First-principles data

ωB97M-V/SMD//B3LYP-D4 run on TS4 for the aqueous cleavage of the Si-N bond in the SiF3-NHSi(CH3)3 cluster model of SiCN by HF, 3 further explicit waters, etchant at 1 mol/L, associative path; at this point: Si-N breaks and H transfer finished: Si(central)–N(leaving) Wiberg index = 0.04, IAO atomic charge at the Si centre = 2.05 e, intrinsic atomic orbital (IAO) charge of the departing nitrogen = -1.01 e
DD-RSH-CAM run on cubic AlGa7As8 (space group F-43m), iridium-on-gallium substitution, atomically ordered alloy, substitution at the 4a Wyckoff site, 4 neighbouring As atoms, average site–As distance 2.46 Å finished: shortest Ir–As bond length, q = +2 = 2.35 Å, Δr(Ir) from the lattice site, q = +2 = 0.06 Å, shortest Ir–As bond length, q = +1 = 2.36 Å, Δr(Ir) from the lattice site, q = +1 = 0.01 Å, shortest Ir–As bond length, q = 0 = 2.35 Å, Δr(Ir) from the lattice site, q = 0 = 0.17 Å
harmonic transition-state theory on optB88-vdW//rev-vdW-DF2 run on reaction Ru(chd)(CO)3* → Ru(CO)3* + chd* on Ru(0001) precovered with 7.5 CO per nm², 1.59 nm² cell, chd: 1,3-cyclohexadiene (remark: the same calculation in rev-vdW-DF2 missed its lab check on clean surfaces' barriers; the barrier may be too high, as the path starts above the reactants' lowest state; the path may rise further; only an estimate, as no saddle converged; may be too fast, as any rise to the separated fragments isn't counted) finished: log10 of the forward rate constant in s⁻¹ at 200 °C = -12.8, log10 of the forward rate constant in s⁻¹ at 300 °C = -8.2, log10 of the forward rate constant in s⁻¹ at 400 °C = -4.9, log10(reaction probability per collision from the gas) at 300 °C, site blocking by the layer ignored = -3.2
r²SCAN on PBEsol geometries run on Ta2N (space group P-3m1), randomly placed F atoms on N sites, 12.1 per 100 lattice sites, or 36% of the N sites (remark: the lattice partly rebuilt itself on relaxing; a cell changed shape, which a film might not allow) finished: density of states at the Fermi level = 0.45 states/(eV atom)